Calculated properties

Calculations on the Li-Lu-Ni-Sn compound LiLuNiSn (F-43m, cubic) ((001) in-plane biaxial strain of +2%) with r²SCAN yield a computed smallest direct gap of 0.953 eV.